We ran r2SCAN on inverse spinel diiron nickel tetraoxide (P4$_1$22) (elements: metals) and found that its lowest E$_f$ (antisite pair) is 0.13 eV. We ran r2SCAN on BaPdSnS$_4$ (I4/mcm) (elements: metals) and found that its lowest E$_f$ (antisite pair) is 3.37 eV. When Mg$_4$As$_2$Se (Fd$\bar{3}$m) (elements: metals) is calculated with r2SCAN, the lowest E$_f$ (antisite pair) is 5.28 eV. We ran r2SCAN on Co2Ni5In (I4/mmm) (elements: metals) and found that its lowest E$_f$ (antisite pair) is 0.17 eV. When AlGeP (P3m1) is calculated with r2SCAN, the lowest E$_f$ (antisite pair) is 1.22 eV. When Ba$_4$TiBi$_4$ (P4$_2$/nmc) (elements: metals) is calculated with r²SCAN+rVV10, the lowest E$_f$ (antisite pair) is 3.41 eV. We ran HSE06 on BaAg2GeS4 (I-42m) (elements: metals) and found that its lowest E$_f$ (antisite pair) is 1.47 eV. When SrMg$_2$Ge$_2$ (I4/mmm) (elements: metals) is calculated with r2SCAN, the lowest E$_f$ (antisite pair) is 1.97 eV. When Mo$_3$Co$_2$Si$_3$ (Pm) is calculated with r2SCAN, the lowest E$_f$ (antisite pair) is -0.39 eV. When Co$_7$Ge (Pmm2) is calculated with r2SCAN, the lowest E$_f$ (antisite pair) is 0.04 eV. When Ba$_2$ZnTeO$_6$ (Fm$\bar{3}$m) (elements: metals) is calculated with HSE06, the lowest E$_f$ (antisite pair) is 4.40 eV. When BaPdSnSe4 (I4/mcm) (elements: metals) is calculated with r2SCAN, the lowest E$_f$ (antisite pair) is 1.35 eV. When OsPTe (P2$_1$/c) (elements: metals) is calculated with r2SCAN, the lowest E$_f$ (antisite pair) is 7.04 eV. We ran r²SCAN+rVV10 on AgIrS$_2$ (R$\bar{3}$m) (elements: metals) and found that its lowest E$_f$ (antisite pair) is 3.68 eV. We ran r2SCAN on Heusler Co$_2$FeGe (Fm$\bar{3}$m) (elements: metals) and found that its lowest E$_f$ (antisite pair) is 0.90 eV. We ran r2SCAN on FeHfTe (F$\bar{4}$3m) (elements: metals) and found that its lowest E$_f$ (antisite pair) is 3.90 eV.